Calculated properties

r²SCAN run on S-doped Ag Σ5 (310)[001] symmetric tilt grain boundary (fcc), one solute atom per 1.07 nm² (remark: only its sign was checked against measurements) finished: Rice-Wang change in the work of separation per solute atom (negative if embrittling) (solute left where the cleavage finds it) = -0.85 eV, change in the work of separation per area (solute left where the cleavage finds it) = -0.13 J/m²
PBE0-D3(BJ)//ωB97X-D3(BJ) run on gas-phase ion-pair formation e⁻ + SiCl3(Me-amd) → SiCl2(Me-amd)⁺ + Cl⁻ + e⁻, Me-amd: N,N'-dimethylacetamidinato (remark: not checked against measurements) finished: thermochemical threshold energy at 0 K = 5.91 eV